DFT results

compound, space group, case, method, remark, result
melt-quenched amorphous InGaZnO4 (quench rate 3 K/ps), -, "Ga atom (bonded to 4 O; 2.88 Å from the defect) at an O vacancy (charge +2; the missing O was bonded to 2 In, 1 Ga and 1 Zn; nearest metals In at 2.4 Å, In at 2.5 Å, Zn at 2.5 Å, Ga at 2.9 Å and Ga at 3.4 Å)", DFT (r2SCAN), "not checked against measurements; a learned potential made the glass; without the cell's charged background, about 0.2 eV higher per unit of positive charge; with the core hole its sign may differ", "Ga 1s binding energy shift without final-state effects, relative to the Ga average in the defect-free film 0.38 eV; initial-state ΔBE(Ga 1s) vs. the same atom without the defect -0.02 eV"
gas-phase reaction TaOF3 → TaOF2 + F, -, -, ωB97M-V//PBE0-D3(BJ), -, bond strength as the dissociation enthalpy at T = 298 K 626.2 kJ/mol; Gibbs free energy change of the reaction at 298 K and 1 bar 579 kJ/mol; Gibbs free energy change of the reaction at 500 K and 1 bar 548 kJ/mol; Gibbs free energy change of the reaction at 700 K and 1 bar 518 kJ/mol
a-Si3N4 surface bearing 4.3 NH2 groups and 4.3 NH groups per nm², -, "reaction N-H* + Hf(OtBu)4 → N-Hf(OtBu)3* + tBuOH (Hf(OtBu)4 = tetrakis(tert-butoxo)hafnium) at a full inhibitor layer of acetic acid (bound by AcOH + NH2* → C2H3O2* + NH3; 4.3 per nm²), lateral cell area 1.16 nm², under 10 Pa of gas", transition-state theory on ωB97M-V//r2SCAN+rVV10, "not checked against measurements; crowded by its periodic images; from a constrained structure, not a true saddle; its edge-sharing tetrahedra may be unusually reactive; one patch of a glass that a learned potential made; the slab has a lower form; with estimated vibrations", kB T² d ln k/dT for the reaction from the adsorbed state at 250 °C 2.24 eV; log10 of the rate constant from the adsorbed state in s⁻¹ at 250 °C -11.5
4H-SiC, -, "Si-site W, 4H, Si(k) site, neutral charge state, 2 unpaired electrons, defect concentration 1×10²⁰ cm⁻³", PBEsol (partly with r2SCAN force constants) + T-matrix and Boltzmann transport, "the same calculation in r2SCAN missed its lab check; leaves out scattering by the defect's spin or reorientation; from a small supercell, whose images affect the defect strongly", average rate of phonon scattering by defects at 2 THz 14 ns⁻¹; average rate of phonon scattering by defects at 3 THz 240 ns⁻¹; average rate of phonon scattering by defects at 4 THz 210 ns⁻¹; average rate of phonon scattering by defects at 6 THz 60 ns⁻¹; average rate of phonon scattering by defects at 8 THz 82 ns⁻¹; average rate of phonon scattering by defects at 12 THz 85 ns⁻¹
wurtzite Al0.75Sc0.25N with Ca on 4.17% of the cation sites and Hf on 4.17% of the cation sites, -, "stress-free, one quasi-random Al32Sc12Hf2Ca2N48 cell", DFT (r2SCAN), the same calculation in r2SCAN+rVV10 missed its lab check, ion-clamped dielectric constant perpendicular to c 4.95; εzz^∞ (z ∥ c) 5.17
gas-phase dissociation Ru(acac)2(CO) → Ru(acac)2 + CO, -, acac: acetylacetonato, PBE0-D3(BJ)//ωB97X-D3(BJ), not checked against measurements, BDE(0 K) 1.86 eV
gaseous ZnS⁻, -, "doublet, anion of: zinc monosulfide", ωB97X-D3(BJ), -, Zn–S distance 2.125 Å
"In-Ga-Zn oxide (amorphous, 1:1:4 metal atomic ratio)", -, "In atom (with a share of the trapped electrons; neighbours O at 2.10, 2.20, 2.30 and 2.40 Å; nearest metal Zn at 2.68 Å; 4.08 Å from the defect) at interstitial H (charge -1; as a hydroxyl; nearest metals Ga at 2.4 Å, Zn at 2.5 Å, Zn at 2.6 Å, Ga at 2.8 Å and Ga at 3.0 Å)", HSE06 ΔSCF on r2SCAN geometries, "not checked against measurements; a learned potential made the glass; it may ionize in a larger cell; metals trap two of the electrons, and in HSE06 such forms are almost never as stable as charge +1; without the cell's charged background, about 0.2 eV higher per unit of positive charge", "EB(In 3d) − ⟨EB(In 3d, defect-free film)⟩ -0.68 eV"
yttrium aluminum nitride YAl3N4, Cm, "N-site Si, chemically ordered alloy, 2a site, 4 Al neighbors, mean bond length 2.02 Å", DD-RSH-CAM, this charge state isn't settled, "dNN(Si–Al) at q = -1 2.38 Å; Si displacement from the ideal lattice site, charge state -1 0.16 Å"
Re, P63/mmc, Sc on Re's site at the I2 stacking fault on (0001), DFT (r2SCAN), -, "scandium Bader net charge at the nearest site to the fault plane 1.52 e; nearest-neighbour distance of Sc at the site closest to the fault plane 2.821 Å; Bader charge of Sc far from the fault 1.50 e; Sc nearest-neighbour distance far from the fault plane 2.815 Å; defect relaxation volume away from the fault, in the bulk-like region 5.1 Å3"
gas-phase reaction Cr(Me-amd)3 → Cr(Me-amd)2 + Me-amd, -, "Me-amd: N,N'-dimethylacetamidinato", a collision-limit estimate on r2SCAN-D4//PBE0-D3(BJ), not checked against measurements, "upper-bound log10 k(p→∞) at 200 °C, with k in s⁻¹ -13.2; upper-bound log10 k(p→∞) at 300 °C, with k in s⁻¹ -7.5; upper-bound log10 k(p→∞) at 400 °C, with k in s⁻¹ -3.4"
gas-phase reaction SnF4(OH2) → SnF4 + H2O, -, -, ωB97M-V//PBE0-D3(BJ), not checked against measurements, bond strength as the dissociation enthalpy at T = 298 K 71.0 kJ/mol; Gibbs free energy change of the reaction at 298 K and 1 bar 34 kJ/mol; Gibbs free energy change of the reaction at 500 K and 1 bar 9 kJ/mol; Gibbs free energy change of the reaction at 700 K and 1 bar -16 kJ/mol
pristine freestanding hexagonal SiO2 bilayer with one HF molecule on it, -, -, r2SCAN+rVV10, r2SCAN+rVV10 missed its lab check on the few such cases measured; only a gas that has settled in a well meets a barrier, "transition-state energy ETS for crossing the membrane, relative to the free gas -0.078 eV"
gaseous In(SiMe3)Cl2, -, name: dichloro(trimethylsilyl)indium, r2SCAN-D4//ωB97X-D3(BJ), not checked against measurements, vertical ionization potential 9.08 eV; adiabatic IP 8.46 eV; VEA 0.56 eV; electron affinity E(optimized neutral) − E(optimized anion) 1.60 eV; vertical detachment energy of the anion 2.45 eV
diamond cubic Si, Fd-3m, "C on Si's site next to interstitial F, charge 0, spin 1/2, about Cs symmetry, nucleus: Si with 4 Si at 2.33 to 2.36 Å, 3.47 Å from the atom with the most spin, mean of 2 alike", PBEsol on HSE06 geometries, this charge is never the stable one; probably depends on the cell's size, N↑ − N↓ in the atom's Voronoi cell 0.012 electrons
C, Fd-3m, "B on C's site next to interstitial H, in its lowest form at each charge", DFT (r2SCAN), the pair may not be bound, "relaxation volume ΔV_rel of the -1 charge state, Fermi energy at the valence band edge 6.7 Å3; trace of the relaxation volume tensor for q = -1, EF at the CBM 5.9 Å3; minimum dE_f/dε over defect orientations for biaxial tensile strain in the (001) plane, q = -1, EF at the VBM -350 meV/%; largest (most positive) strain derivative of the formation energy among defect orientations, (001) biaxial tension, charge state -1, Fermi level at the valence band maximum -314 meV/%; strain sensitivity of the defect formation energy under [110] uniaxial tensile stress, signed minimum over orientations (q = -1, Fermi level at VBM) -281 meV/%; max. dE_f/dε over orientations (uniaxial stress ∥ [110], tensile ε > 0, q = -1, EF = E_VBM) -61 meV/%"